DFT results

vdW-DF-C09 predicts that a neutral Se-on-W antisite (site 1 of 3) in W3ReS4Se4 (space group Pmm2) (24-atom cell, from the pure elements) (remark: doubtful: it includes the strain energy of another functional's geometry) has a ΔEf of 4.72 eV.